crystal & symmetry & method & cell volume per atom [A^3/atom] \\
\hline
V5Zn & Cmmm & DFT-r2SCAN & 13.3 \\